Computed values

* Al(CH$_{3}$)F* dissociation to AlF* + CH$_{3}$* on RuAl(100)-Al: RPBE//rev-vdW-DF2 activation energy (E$_{a}$) relative to the adsorbed reactant state 0.74 eV
* gas-phase dissociative electron attachment e⁻ + Hf(OMe)4(NHMe2) → Hf(OMe)4⁻ + HNMe2: ωB97M-V//ωB97X-D3(BJ) (remark: not checked against measurements) thermochemical threshold at 0 K 1.56 eV
* a-TiO$_{2}$ slab with 4.1 surface OH per nm², reaction O-H* + HfCp(OMe)3 → O-Hf(C5H5)(OMe)2* + MeOH (HfCp(OMe)3 = (cyclopentadienyl)trimethoxohafnium), 1.46 nm² surface unit cell: r2SCAN+rVV10 (remark: one patch of a glass that a learned potential made) Hf–O bond length of the newly formed bond in the product 2.07 Å
* Fe on W's site beside an adatom of H in free-standing monolayer 2H-WSe2: rev-vdW-DF2 (remark: the same atoms are lower as another defect; such values missed their lab check) (-1/-2) defect level above the top of the valence band 2.74 eV, (-1/-2) defect level below the bottom of the conduction band -1.14 eV, (-1/-2) charge transition level relative to the vacuum level -2.58 eV
* V_O near the m-ZrO$_{2}$(001)/a-SiO$_{2}$ interface, d = 1.5 Å from interface 1 into the monoclinic ZrO$_{2}$ layer, site with 3 Zr nearest neighbours: HSE06 (remark: one site in one model; one charge is only metastable; this method missed its lab check) thermodynamic transition level ε(-1/-2) referenced to the valence band maximum of monoclinic ZrO$_{2}$ 5.50 eV, E$_{C}$(m-ZrO$_{2}$) − E(-1/-2) -0.30 eV, defect level (-1/-2) above E$_{V}$ of a-SiO$_{2}$ 6.04 eV, conduction band minimum of amorphous SiO$_{2}$ minus the (-1/-2) charge transition level 1.43 eV
* diffusion of the Ni self-interstitial along the metastable form of the coincidence interface of NiAl(110) with N-terminated wurtzite AlN(000-1), 8:11 surface unit cells, twist angle 12.4°, in-plane strain in AlN of 3.7% and -2.7%: r2SCAN (remark: this method missed its lab check; an idealized interface; the defect's lowest form includes an antisite, and might come apart; the clean interface may be only metastable) migration barrier along [1-10] 0.84 eV
* amorphous In-Ga-Zn oxide (In:Ga:Zn = 1:2:1), O atom (bonded to 2 Ga and 1 Zn at 1.81 to 1.98 Å), defect-free, quenched sample 4: HSE06 on r2SCAN geometries (remark: such values missed their lab check; a learned potential made the glass) ¹⁷O quadrupolar coupling constant C_Q 5.38 MHz
* amorphous SiO2 with 4.1 OH per nm², etch step (*O)3Si(OH) + HF(g) → (*O)3SiF + H2O(g) (HF replacing OH, with a neighbouring group of the surface as the proton's relay), at a site where one Si atom starts bonded to O at 1.59, O at 1.61, O at 1.64, O at 1.65 Å, 1.45 nm² cell: transition-state theory on ωB97M-V//r2SCAN+rVV10 with a CCSD(T) cluster correction (remark: r2SCAN+rVV10 missed its lab check on barriers; one patch of a glass that a learned potential made; one site of one small amorphous model; the surface is metastable, as it has a lower form) log10 of the reaction rate per free site (s⁻¹) from the gas at 1 Torr and 250 °C 0.2, log10 of the reaction rate per free site (s⁻¹) from the gas at 1 Torr and 600 °C 0.9, log10 of the surface reaction rate constant in s⁻¹ at 25 °C, from the adsorbed state -2.1, log10 of the surface reaction rate constant in s⁻¹ at 250 °C, from the adsorbed state 3.7, log10 of the surface reaction rate constant in s⁻¹ at 600 °C, from the adsorbed state 6.7
* Al adatom on Al$_{4}$Ca(112) (I4/mmm phase, Al-terminated), most stable bulk-truncated termination: RPBE (remark: not checked against measurements) E$_{f}$,eff (300 °C, stoichiometric bulk reference) 0.41 eV
* gas-phase dissociation Cu(OMe) → Cu + OCH3: ωB97M-V//ωB97X-D3(BJ) (remark: not checked against measurements) bond cleavage energy at 0 K 2.46 eV
* magnesium- and tantalum-codoped wurtzite AlN, with 25% and 12.5% of cation sites occupied, respectively, (0001)-oriented film at 0% biaxial strain, single Al$_{30}$Mg$_{12}$Ta$_{6}$N$_{48}$ special quasirandom structure: HSE06 on r2SCAN+rVV10 geometries (remark: this method missed its lab check) theoretical VBM–CBM gap (counting any defect levels) 2.75 eV
* OH adsorbed on 4H-SiC(0001), with one OH on each top Si atom, molecular adsorption, coverage 1.02 nm⁻²: r2SCAN+rVV10 (remark: a self-trapped state could be lower; the gap nearly closes, so it's sensitive to the cell and method; an idealized termination; at best metastable, as a reacted form is lower in r2SCAN+rVV10) net Bader charge of the adsorbate -0.68 e, adsorption-induced vacuum level shift 0.57 eV, absolute Hirshfeld spin moment of the adsorbate 0.00 μB
* disilicon dinitride oxide (space group Cmc2$_{1}$, No. 36), H-vacancy pair ($\mathrm{H_{i}}$–$\mathrm{V_{Si}}$), charge -2, spin 1/2, about C1 symmetry, nucleus: N with 2 Si at 1.62 to 1.63 Å, 3.09 Å from the atom with the most spin: HSE06 ¹⁴N HFC principal value A$_{ii}$ (lowest in magnitude) 9.43 MHz, ¹⁴N principal hyperfine coupling constant (middle by magnitude) 9.51 MHz, principal ¹⁴N hyperfine coupling constant of largest magnitude 15.7 MHz, part of the ¹⁴N hyperfine constant a$_{iso}$ due to core-electron spin polarization -1.79 MHz
* unmodified silver (111), ordered monolayer of the carboxylic acid C19H38O2 (R-COOH → RCOO* + ½ H2, R = octadecyl), 4.63 × 10¹⁴ molecules/cm², 1 per cell: BEEF-vdW on rev-vdW-DF2 geometries (remark: not checked against measurements) reaction energy per molecule relative to the uncoated surface and gas-phase molecules (negative = favorable) -1.14 eV, substrate work function before coating 4.64 eV
* InGaZnO$_{4}$ (amorphous), Ga atom (bonded to 4 O; 3.64 Å from the defect) at an O vacancy (charge 0; the missing O was bonded to 1 In and 3 Ga; nearest metals Ga at 1.8 Å, Ga at 2.3 Å, Ga at 2.3 Å, In at 2.4 Å and Ga at 3.6 Å): r2SCAN (remark: such values missed their lab check; a learned potential made the glass; it may ionize in a larger cell) C_Q(⁷¹Ga) 19.8 MHz, asymmetry η$_{Q}$ of the quadrupole coupling tensor 0.46
* germanium (100) surface in the 2×1 reconstruction with one hydrogen atom at each end of every dimer, etch step (*Ge)2(*GeH)GeF + HF(g) + H2O(g) → (*Ge)(*GeH)GeF2 + *GeH + H2O(g) (HF breaking the Ge-Ge back bond, with H2O as the proton's relay), 1.28 nm² supercell: HSE06-D3(BJ)//r2SCAN+rVV10 (remark: not checked against measurements) co-adsorption energy of the two reactant molecules (negative if bound) -0.97 eV, energy of reaction for infinitely separated reactants and products 0.21 eV, ΔE$_{rxn}$ from isolated reactants to adsorbed products (before desorption) -0.22 eV, desorption energy E$_{des}$ of the volatile product 0.43 eV
* intermediate in the aqueous cleavage of the Si-C bond of SiF3-CH3 (a cluster model of a low-k organosilicate) by F⁻, no further explicit waters, etchant at 1 mol/L, associative path; at this point: adduct: B3LYP-D4/C-PCM Si–C distance to the leaving group 1.865 Å
* two-atom system of uncharged Ru and Ag in free space, lowest-energy state found, with respect to the isolated atoms: scalar-relativistic MP2 (remark: not checked against measurements) interaction potential at an internuclear distance of 1 Å 207.3 eV, interaction potential at an internuclear distance of 1.1 Å 131.0 eV, interaction potential at an internuclear distance of 1.2 Å 83.96 eV, interaction potential at an internuclear distance of 1.3 Å 53.94 eV, interaction potential at an internuclear distance of 1.4 Å 34.49 eV, interaction potential at an internuclear distance of 1.5 Å 21.91 eV
* adsorption structure of O$_{3}$ on bare, non-hydroxylated α-Al$_{2}$O$_{3}$(0001), molecular adsorption, coverage 0.73 nm⁻²: r2SCAN+rVV10 energy cost of deforming the surface to its adsorbed geometry 0.44 eV, energy cost of distorting the adsorbate from its free geometry to its adsorbed geometry 0.19 eV, E$_{int}$ between the deformed adsorbate and surface -1.82 eV, nonlocal dispersion component of E$_{ads}$ -0.17 eV, ΔZPVE upon adsorption 0.05 eV, harmonic wavenumber of the highest-frequency adsorbate mode 1227 cm⁻¹
* Ga$_{2}$O$_{3}$ (amorphous), O atom (bonded to 3 Ga; 2.52 Å from the defect) at an O vacancy (charge +2; the missing O was bonded to 3 Ga; nearest metals Ga at 2.6 Å, Ga at 2.8 Å, Ga at 2.8 Å, Ga at 3.0 Å and Ga at 3.2 Å): r2SCAN (remark: not checked against measurements; a learned potential made the glass; without the cell's charged background, about 0.2 eV higher per unit of positive charge; with the core hole its sign may differ) O 1s binding energy shift in the initial-state approximation, relative to the O mean in the pristine film 0.36 eV, defect-induced initial-state shift in the O 1s binding energy of the same atom 0.33 eV
* Zr$_{4}$NiP (space group P4/mcc, No. 124), r2SCAN-relaxed structure: LAK + Boltzmann transport with a constant mean free path (remark: the same calculation in r2SCAN missed its lab check) ordinary R$_{H}$ (B ∥ a, B → 0, 295 K) 4.02 ×10⁻¹⁰ m³/C, low-field ordinary R$_{H}$ (295 K, H ∥ c) -6.65 ×10⁻¹⁰ m³/C, low-field ordinary Hall constant at 295 K, averaged over field directions (positive if hole-like) 0.463 ×10⁻¹⁰ m³/C
* Mo$_{3}$Al (space group Pm-3n, No. 223), antisite Al on the Mo sublattice ($\mathrm{Al_{Mo}}$): r2SCAN relaxation volume V$_{rel}$ calculated with a supercell of 128 lattice sites 0.8 Å³, Bader charge of the Al antisite atom 1.44 e
* the reaction SiH3CH3* → SiH2CH3* + H* on Si-terminated C49-TiSi2(021) (axes a < c < b): optB88-vdW//rev-vdW-DF2 (remark: the same calculation in rev-vdW-DF2 missed its lab check; DFT didn't follow the whole path) activation energy (E$_{a}$) relative to the adsorbed reactant state 0.17 eV, E$_{TS}$ − E(gas-phase reactant) -0.18 eV
* amorphous In-Ga-Zn-O (In:Ga:Zn = 4:1:1), Zn atom (bonded to 4 O; 2.71 Å from the defect) at an O vacancy holding two H (charge +2; as one H on metal and a hydroxyl; the missing O was bonded to 3 In and 1 Ga; nearest metals In at 2.2 Å, In at 2.2 Å, In at 2.3 Å, Ga at 2.4 Å and In at 3.1 Å): HSE06 on r2SCAN geometries (remark: such values missed their lab check; a learned potential made the glass) ⁶⁷Zn quadrupolar coupling constant C_Q 15.8 MHz
* gaseous COF2, name: carbonyl fluoride: ωB97M-V//ωB97X-D3(BJ) C 2p weight in the excess-electron MO of the relaxed anion 27 %, O 2p weight in the excess-electron MO of the relaxed anion 25 %, C 2s weight in the excess-electron MO of the relaxed anion 21 %, F 2p weight in the excess-electron MO of the relaxed anion 16 %, residual weight of the relaxed anion's extra-electron orbital after projecting out the occupied free-atom shells 10 %, r$_{rms}$ (added-electron orbital, anion at its optimized geometry) 1.5 Å
* diffusion of the Al self-interstitial along the coincidence interface of Al3Sc(111) with two sheets of graphene, commensurate 3:16 surface cells, θ = 30°, ε(graphene) = 1.8%, 1.8%: RPBE+D4 (remark: the same calculation in r2SCAN missed its lab check; an idealized interface; its dispersion energy is unsure) defect segregation energy with respect to bulk Al$_{3}$Sc (negative = bound) -2.71 eV
* gaseous bis(ethylcyclopentadienyl)ruthenium (Ru(EtCp)2), Ru atom (bonded to 10 C), free gas-phase molecule: PBEsol ΔSCF on r2SCAN+rVV10 geometries (remark: its lab check passed, but lacked some of these elements; its calibration, in a metal, may not carry over; less sure for a transition metal in a compound) E$_{B}$(Ru 3d5/2) (E$_{vac}$ = 0, calibrated to one experimental line) 285.43 eV
* bare W(110) slab, reaction HfCp(NMe2)3 → C11H22HfN3* + H* (by C-H scission; HfCp(NMe2)3 = (cyclopentadienyl)tris(dimethylamido)hafnium) at a full inhibitor layer of 2,2,6,6-tetramethyl-3,5-heptanedione (enol) (bound by Hthd → C11H19O2* + ½ H2; 1.3 per nm²), less one molecule per cell,, 1.48 nm² surface unit cell: r2SCAN+rVV10 (remark: not checked against measurements) transition-state energy referenced to the reactants at infinite separation -2.35 eV, E$_{a}$ from the adsorbed state 0.47 eV, change in transition-state energy due to the inhibitor (inhibited − uninhibited, most favorable site on each) 0.86 eV, energy of the adsorbed products relative to the separated reactants -3.70 eV
* electron-impact fragmentation of CFClBr$_{2}$ gas into the cation CFClBr⁺ and the atomic anion Br⁻: r2SCAN-D4//ωB97X-D3(BJ) (remark: not checked against measurements) thermochemical threshold at 0 K 7.18 eV
* wurtzite gallium(III) nitride, F-Al pair ($\mathrm{F_{i}}$–$\mathrm{Al_{Ga}}$), lowest-energy configuration for each charge state: r2SCAN (remark: not checked against measurements) lowest principal value of the elastic dipole tensor for q = +1, E$_{F}$ = E$_{VBM}$ (positive = expansive) 7.5 eV, middle of the three eigenvalues of the elastic dipole P, charge state q = +1, Fermi level pinned at the VBM, P > 0 for expansion 9.4 eV, maximum principal elastic dipole, charge +1, E$_{F}$ − E$_{VBM}$ = 0 (positive for expansion) 18.3 eV
* gaseous TaClBr, name: bromochlorotantalum: B2GP-PLYP-D3(BJ)//ωB97X-D3(BJ) (remark: not checked against measurements; a ground state's spin is unsure) VIE 7.89 eV, AIE 7.60 eV, vertical electron affinity 1.56 eV, adiabatic electron affinity (EA_a) 1.59 eV, vertical photodetachment energy of the anion 1.64 eV
* aluminium (space group Fm-3m, No. 225), (111) coherent twin boundary, ε$_{zz}$ = −3% (z ∥ plane normal), enthalpy at the corresponding fixed σ$_{zz}$: RPBE on r2SCAN geometries (remark: not checked against measurements) planar fault energy 65.2 mJ/m²